Calculated properties

We ran DFT-r2SCAN on BaAgO₂ (P4/mmm, tetragonal) and found that its phonon-limited resistivity at 300 K along the best direction is 15.63 μΩ cm.
When α-Sr₂VO₄ is calculated with DFT-PBEsol, the phonon-limited resistivity at 300 K along the best direction is 26.83 μΩ cm.
When Ca₅ScO₆ (C2/m, monoclinic) is calculated with DFT-PBEsol, the phonon-limited resistivity at 300 K along the best direction is 21.65 μΩ cm, the ratio of the highest to the lowest resistivity by direction is 1.27, the phonon-limited resistivity at 77 K by Ziman's formula is 0.95 μΩ cm, the rise of the phonon-limited resistivity with temperature at 300 K is 0.462 % per K, the Drude lifetime of the electrons at 300 K is 19.3 fs and the plasma energy in PBEsol is 3.20 eV.
When La2Cu4Zn5 (Fmmm) is calculated with DFT-r2SCAN, the phonon-limited resistivity at 300 K along the best direction is 28.54 μΩ cm.
When Ho₃Cu₄Sn₄ (C2/m, monoclinic) is calculated with DFT-r2SCAN, the phonon-limited resistivity at 300 K along the best direction is 14.86 μΩ cm.
When Li₂Ni₃Zn₄ (P3̄m1, trigonal) is calculated with DFT-r2SCAN, the phonon-limited resistivity at 300 K along the best direction is 7.40 μΩ cm.
When Co2Ga2Ge (P-3m1) is calculated with DFT-r2SCAN, the phonon-limited resistivity at 300 K along the best direction is 11.39 μΩ cm.
When C15 dysprosium dialuminide is calculated with DFT-PBEsol, the phonon-limited resistivity at 300 K along the best direction is 46.62 μΩ cm, the ratio of the highest to the lowest resistivity by direction is 1.00, the phonon-limited resistivity at 77 K by Ziman's formula is 6.63 μΩ cm, the rise of the phonon-limited resistivity with temperature at 300 K is 0.373 % per K, the Drude lifetime of the electrons at 300 K is 8.4 fs and the plasma energy in PBEsol is 3.53 eV.
We ran DFT-r2SCAN on ErNi₂Si₂ (I4/mmm, tetragonal) and found that its phonon-limited resistivity at 300 K along the best direction is 11.87 μΩ cm.
We ran DFT-PBEsol on La3ZnN (Pnma) and found that its phonon-limited resistivity at 300 K along the best direction is 149.17 μΩ cm, its ratio of the highest to the lowest resistivity by direction is 1.34, its phonon-limited resistivity at 77 K by Ziman's formula is 36.88 μΩ cm, its rise of the phonon-limited resistivity with temperature at 300 K is 0.349 % per K, its Drude lifetime of the electrons at 300 K is 7.7 fs and its plasma energy in PBEsol is 1.90 eV.
We ran DFT-r2SCAN on LiBeB (P21/m) and found that its phonon-limited resistivity at 300 K along the best direction is 11.04 μΩ cm.